With r2SCAN + spin-orbit coupling, we obtain for HgTe in P3221 (remark: The undoped crystal's own electrons and holes change the coefficient by 10 μV/K or more up to 10¹⁸ per cm³ at 600 K and up to 10¹⁹ at 900 K, and the second set's often at heavier doping and lower temperature too. Those values, of which some even have their sign reversed, hang on the gap, and on giving electrons and holes the same relaxation time. r2SCAN usually makes a gap too narrow. HSE06 gives these bands a gap of 0.89 eV) a undoped Seebeck coefficient with scattering by density of states (300 K) of -1049 μV/K.
With r2SCAN+rVV10 with HSE06 band edges, we obtain for P4/nmm Bi2OS2(001) on Pa-3 SrN2O6(100) a valence offset (film less substrate) of 4.33 eV and a conduction offset (film less substrate) of -0.79 eV.
With DFT-HSE06, we obtain for the point defect Feᵢ in non-crystalline zirconium-oxygen (33.3 at.% Zr and 66.7 at.% O) (remark: this method failed its lab check; a learned potential made the glass) a standard deviation over sites of the transition level above valence band (+4/+3) of 0.29 eV.
With DFT-r2SCAN, we obtain for IrRhNi₂Co in P2₁/m, #11 a field gradient Vzz (Ir) of 4.76 ×10²¹ V/m², a field gradient's asymmetry (Ir) of 0.20, a quadrupole coupling size (Ir) of 93.9 MHz and a highest NQR line (Ir) of 47.3 MHz.
Calculations on Al₄AuGdGe₂ in R3̄m, #166 with DFT-r2SCAN yield a field gradient Vzz (Au) of 7.05 ×10²¹ V/m² and a field gradient's asymmetry (Au) of 0.00.
Calculations on the point defect Mn_Ge in In₂GeS₄ in Pnma, #62 (Δμ at the growth limit of lowest defect ΔH_f) with r2SCAN with HSE06 band edges yield a formation energy with Fermi level in mid gap of 0.66 eV.
With r2SCAN + spin-orbit coupling, we obtain for In₄IrBa in Pmma, #51 (remark: The undoped crystal's own electrons and holes change the coefficient by 10 μV/K or more up to 10²⁰ per cm³ at 300 K, up to 10²¹ at 600 K and up to 10²¹ at 900 K, and the second set's often at heavier doping and lower temperature too. Those values hang on the overlap, and on giving electrons and holes the same relaxation time. HSE06 gives these bands no gap) a undoped Seebeck coefficient with scattering by density of states (300 K) of -9 μV/K.
With r2SCAN with HSE06 band edges, we obtain for the point defect Mn_Ga in Ga₂₇As₂₆N in P1, #1 (Wyck. 1a, frac. coords. 0.7 0.38 0.38, most defect-favoring growth limit) (remark: further charges may be stable) a formation energy with Fermi level in mid gap of 0.24 eV.
With DFT-r2SCAN, we obtain for Zn₃AuSc₆ in P2₁/m, #11 a field gradient Vzz (Au) of 19.8 ×10²¹ V/m², a field gradient's asymmetry (Au) of 0.80, a quadrupole coupling size (Au) of 262 MHz and a highest NQR line (Au) of 145 MHz.
With r2SCAN + spin-orbit coupling, we obtain for Ti6MnCo5 in Immm a magnetic anisotropy constant of 0.0046 MJ/m³.
With r2SCAN + spin-orbit coupling, we obtain for VRbFr₂F₆ in R3̄m, #166 an orbital moments (spins along [−0.41 1 0], V) of -0.035 μB.
Calculations on the Cu₂ZnGeSe₄(101)/TlI(010) interface with r2SCAN+rVV10 with HSE06 band edges (remark: this method missed its lab check) yield a conduction offset (film less substrate) of -0.57 eV.
With DFT-r2SCAN, we obtain for the 193Ir Mössbauer spectrum of PdIrTa in Cmcm, #63 a quadrupole splitting (Ir) of 2.26 mm/s, a field gradient Vzz (Ir) of 12.8 ×10²¹ V/m² and a field gradient's asymmetry (Ir) of 0.98.
With r2SCAN with HSE06 band edges, we obtain for the point defect Ti_Sm in Ti₂Sm₂O₅S₂ in I4/mmm, #139 (Δμ at the growth limit of lowest defect ΔH_f) (remark: further charges may be stable) a formation energy with Fermi level at valence band top (charge +1) of -0.28 eV.
Calculations on the Bi₂O₂Te(112)/InN(101̄0) interface with r2SCAN+rVV10 with HSE06 band edges yield a conduction offset (film less substrate) of 0.65 eV.
With HSE06 + spin-orbit coupling, we obtain for holes in Ti(CO3)2 in P21/c a highest power factor over relaxation time (900 K) of 29 ×10¹⁰ W/(m K² s).
With HSE06 + spin-orbit coupling, we obtain for electrons in full-Heusler Fe2NbAl in Fm-3m a Seebeck coefficient at 900 K (doping 1e+18 per cm³) of -554 μV/K, a Seebeck coefficient at 900 K (doping 1e+19 per cm³) of -362 μV/K, a Seebeck coefficient at 900 K (doping 1e+20 per cm³) of -180 μV/K and a Seebeck coefficient at 900 K (doping 1e+21 per cm³) of -68 μV/K.
With DFT-r2SCAN, we obtain for Mg4AuSn2 in Cmmm a field gradient Vzz (Au) of -17.4 ×10²¹ V/m², a field gradient's asymmetry (Au) of 0.58, a quadrupole coupling size (Au) of 231 MHz and a highest NQR line (Au) of 122 MHz.
Calculations on Sb on Ge's site in MgGe2O5 in P-1 (site 1b at 0 0 0.5, in the growth that favours it most) with r2SCAN with HSE06 band edges yield a formation energy with Fermi level in mid gap of -0.18 eV.
Calculations on GaPt₆Ni₂ in P4₂/mnm, #136 with r2SCAN + spin-orbit coupling yield a magnetic anisotropy constant of 0.71 MJ/m³, a magnetic anisotropy energy of 0.28 meV per magnetic atom, a magnetic anisotropy field of 7.6 T, a magnetic hardness parameter of 4.05 and a bound on the energy product of 11 kJ/m³.
Calculations on Nb on Sn's site in Sn(IO3)4 in P-1 (in equilibrium with the phases into which the crystal would decompose) with r2SCAN+rVV10 with HSE06 band edges yield a formation energy with Fermi level at valence band top (charge +1) of -1.36 eV, a formation energy with Fermi level at valence band top (charge 0) of 1.78 eV, a formation energy with Fermi level at valence band top (charge -1) of 4.39 eV, a formation energy with Fermi level at valence band top (charge -2) of 7.82 eV and a formation energy with Fermi level at valence band top (charge -3) of 10.59 eV.
With r2SCAN + spin-orbit coupling, we obtain for Cu₂Y₂O₂SeS in P4mm, #99 a undoped Seebeck coefficient with scattering by density of states (900 K) of -1001 μV/K.
With r2SCAN with HSE06 band edges, we obtain for F on O's site in La3SbO3 in C2/m (site 4i at 0.31 0 0.59, in the growth that favours it most) a formation energy with Fermi level in mid gap of 0.67 eV.
With DFT-r2SCAN, we obtain for the 197Au Mössbauer spectrum of In₂AuSr₂ in Amm2, #38 a quadrupole splitting (Au) of 4.01 mm/s, a field gradient Vzz (Au) of 37.6 ×10²¹ V/m² and a field gradient's asymmetry (Au) of 0.21.
Calculations on IrCs₂Br₄Cl₂ in I4/mmm, #139 with r2SCAN+rVV10 yield a sizes of spin moments (with spin-orbit coupling, Ir) of 0.10 μB and a net spin moment (with spin-orbit coupling) of 0.17 μB per formula unit.
With r2SCAN+rVV10 shifted to the HSE06 gap, we obtain for UAgBr₅ in C2/c, #15 an onset of direct absorption at 10 per μm of 4.08 eV.
With DFT-r2SCAN, we obtain for the 193Ir Mössbauer spectrum of IrNi in P4/mmm, #123 a quadrupole splitting (Ir) of 1.09 mm/s, a field gradient Vzz (Ir) of 7.06 ×10²¹ V/m² and a field gradient's asymmetry (Ir) of 0.00.
With DFT-r2SCAN, we obtain for Co in contact with CdZnTe₂(110) an interface energy of 1.63 J/m².
Calculations on SnAg₂BaS₄ in I222, #23 (structure relaxed at the r²SCAN level) with G₀W₀@r2SCAN yield a computed least direct gap of 2.43 eV.
With r2SCAN + spin-orbit coupling, we obtain for Ni₂Mn₂GeSi in Pmc2₁, #26 a magnetic anisotropy constant of 0.052 MJ/m³ and a magnetic anisotropy energy of 0.012 meV per magnetic atom.
Calculations on ZrTaFe2 in P4/mmm with r2SCAN + spin-orbit coupling yield an orbital moments (spins along c, Fe) of 0.027 μB.
With r2SCAN + spin-orbit coupling, we obtain for electrons in Bi2Ge3S6 in R3m (remark: The undoped crystal's own electrons and holes change the coefficient by 10 μV/K or more up to 10²¹ per cm³ at 300 K, up to 10²¹ at 600 K and up to 10²¹ at 900 K, and the second set's often at heavier doping and lower temperature too. Those values, of which some even have their sign reversed, hang on the overlap, and on giving electrons and holes the same relaxation time. r2SCAN can close a real gap. HSE06 gives these bands no gap) a highest power factor over relaxation time (300 K) of 0.70 ×10¹⁰ W/(m K² s), a highest power factor over relaxation time (600 K) of 1.5 ×10¹⁰ W/(m K² s) and a highest power factor over relaxation time (900 K) of 1.7 ×10¹⁰ W/(m K² s).